First-principles data

## hexagonal lanthana, Zn substituting for La, charge 0, spin 1/2, about Cs symmetry, nucleus: La with 7 O at 2.34 to 2.80 Å, 2.8 Å from the atom with the most spin, mean of 2 alike
HSE06 hybrid DFT results
remark: a lower, rearranged state exists; the isotropic part lacks core polarization
principal ¹³⁹La hyperfine value (smallest in size): -9.17 MHz
principal ¹³⁹La hyperfine value (middle in size): -10.4 MHz
principal ¹³⁹La hyperfine value (largest in size): -12.9 MHz